With r²SCAN+rVV10 shifted to the HSE06 gap, we obtain for monoclinic FrMnSe2 (space group No. 15) a refractive index at 589 nm (nearly perpendicular to the bc plane) of 2.07, a refractive index at 589 nm (at 12° from b) of 2.70 and a refractive index at 589 nm (at 11° from c) of 2.82.
With r²SCAN shifted to the HSE06 gap, we obtain for rhombohedral BaHf(BO3)2 (space group No. 167) a refractive index at 589 nm (across c) of 1.80 and a refractive index at 589 nm (along c) of 1.72.
Calculations on monoclinic AgBSe2 (space group No. 9) with r²SCAN shifted to the HSE06 gap yield a refractive index at 589 nm (perpendicular to the bc plane) of 2.36, a refractive index at 589 nm (along c) of 2.97 and a refractive index at 589 nm (along b) of 3.15.
Calculations on FrGa(SeO4)2 (space group C2/m) with r²SCAN shifted to the HSE06 gap yield a refractive index at 589 nm (along a) of 1.70, a refractive index at 589 nm (along b) of 1.70 and a refractive index at 589 nm (perpendicular to the ab plane) of 1.73.
With r²SCAN shifted to the HSE06 gap, we obtain for orthorhombic PdCrO4 (space group No. 65) a refractive index at 589 nm (along a) of 3.49, a refractive index at 589 nm (along b) of 4.24 and a refractive index at 589 nm (along c) of 3.75.
With r²SCAN shifted to the HSE06 gap, we obtain for trigonal Y6MnSn2S14 (space group No. 143) a refractive index at 589 nm (across c) of 2.66 and a refractive index at 589 nm (along c) of 2.76.
With r²SCAN shifted to the HSE06 gap, we obtain for tetragonal HoAgSe2 (space group No. 109) a refractive index at 589 nm (across c) of 3.08 and a refractive index at 589 nm (along c) of 2.92.
With r²SCAN shifted to the HSE06 gap, we obtain for tetragonal Sr2SmCu2NbO8 (space group No. 140) a refractive index at 589 nm (across c) of 2.49 and a refractive index at 589 nm (along c) of 2.12.
With r²SCAN shifted to the HSE06 gap, we obtain for orthorhombic Nd2HfS5 (space group No. 62) a refractive index at 589 nm (along a) of 2.98, a refractive index at 589 nm (along b) of 3.06 and a refractive index at 589 nm (along c) of 2.96.
Calculations on C9H7ClN2O2 (space group P-1) with r²SCAN+rVV10 shifted to the HSE06 gap yield a refractive index at 589 nm (at 44° from b) of 1.61, a refractive index at 589 nm (at 34° from a) of 2.12 and a refractive index at 589 nm (at 20° from c) of 2.36.
With r²SCAN+rVV10 shifted to the HSE06 gap, we obtain for monoclinic C2H14N2O6P2 (space group No. 14) a refractive index at 589 nm (along b) of 1.53, a refractive index at 589 nm (at 10° from c) of 1.56 and a refractive index at 589 nm (nearly perpendicular to the bc plane) of 1.57.
With r²SCAN+rVV10 shifted to the HSE06 gap, we obtain for monoclinic C4H2CoN2O5S (space group No. 4) a refractive index at 589 nm (along b) of 1.84, a refractive index at 589 nm (nearly perpendicular to the bc plane) of 1.85 and a refractive index at 589 nm (at 6° from c) of 2.09.
Calculations on monoclinic K3Tb2SbTe6 (space group No. 12) with r²SCAN+rVV10 shifted to the HSE06 gap yield a refractive index at 589 nm (perpendicular to the ab plane) of 2.90, a refractive index at 589 nm (along a) of 3.49 and a refractive index at 589 nm (along b) of 3.49.
With r²SCAN+U shifted to the HSE06 gap, we obtain for orthorhombic FrCeCl5 (space group No. 71) a refractive index at 589 nm (along a) of 1.76, a refractive index at 589 nm (along b) of 1.94 and a refractive index at 589 nm (along c) of 1.89.
Calculations on orthorhombic Ca7CrN6 (space group No. 60) with r²SCAN shifted to the HSE06 gap yield a refractive index at 589 nm (along a) of 2.72, a refractive index at 589 nm (along b) of 3.58 and a refractive index at 589 nm (along c) of 2.72.
With r²SCAN+rVV10 shifted to the HSE06 gap, we obtain for KNa2DyCl6 (space group R3) a refractive index at 589 nm (across c) of 1.65 and a refractive index at 589 nm (along c) of 1.64.
Calculations on chalcopyrite CuGaTe2 with r²SCAN+rVV10 shifted to the HSE06 gap yield a refractive index at 589 nm (across c) of 4.07 and a refractive index at 589 nm (along c) of 4.09. In the lab, it shows a refractive index of 2.83 (at 2480 nm) and a refractive index of 3.3 (chalcopyrite).
Calculations on monoclinic H10B2N2 (space group No. 7) with r²SCAN+rVV10 shifted to the HSE06 gap yield a refractive index at 589 nm (at 54° from c) of 1.57, a refractive index at 589 nm (along b) of 1.61 and a refractive index at 589 nm (at 23° from a) of 1.62.
With r²SCAN+rVV10 shifted to the HSE06 gap, we obtain for monoclinic C17H16Br2N2 (space group No. 4) a refractive index at 589 nm (along b) of 1.79, a refractive index at 589 nm (at 24° from c) of 1.79 and a refractive index at 589 nm (at 17° from a) of 1.96.
With r²SCAN+U shifted to the HSE06 gap, we obtain for monoclinic VF3 (space group No. 14) a refractive index at 589 nm (at 49° from a) of 1.60, a refractive index at 589 nm (along b) of 1.65 and a refractive index at 589 nm (at 22° from c) of 1.67. As measured, VF3 (R-3c) has a refractive index of 1.536 (at 589 nm, in the basal plane).
With r²SCAN shifted to the HSE06 gap, we obtain for trigonal LiBiHgF6 (space group No. 163) a refractive index at 589 nm (across c) of 1.73 and a refractive index at 589 nm (along c) of 1.72.
With r²SCAN+U+rVV10 shifted to the HSE06 gap, we obtain for trigonal CsSrVBr6 (space group No. 149) a refractive index at 589 nm (across c) of 1.77 and a refractive index at 589 nm (along c) of 1.75.
With r²SCAN+rVV10 shifted to the HSE06 gap, we obtain for Na2Sr3Br8 (space group C2/m) a refractive index at 589 nm (nearly perpendicular to the bc plane) of 1.71, a refractive index at 589 nm (along b) of 1.72 and a refractive index at 589 nm (at 6° from c) of 1.72.
With r²SCAN shifted to the HSE06 gap, we obtain for monoclinic SmCuS2 (space group No. 14) a refractive index at 589 nm (at 5° from a) of 3.02, a refractive index at 589 nm (along b) of 3.21 and a refractive index at 589 nm (nearly perpendicular to the ab plane) of 3.24.